Computed values

the (001) surface of α-PbO2-type (Pbcn) TiO2 (Δμw = -1.0 eV relative to an isolated H2O molecule at 0 K, most stable of the terminations sampled) was studied in r²SCAN+rVV10 (remark: not checked against measurements), where its surface water coverage equals 6.0 H2O per nm². Within r²SCAN+rVV10, the (10-10) surface of wurtzite (P63mc) ZnO (Δμw = -1.5 eV relative to an isolated H2O molecule at 0 K, most stable of the terminations sampled) (remark: not checked against measurements) is found to have a surface water coverage of 6.0 H2O per nm².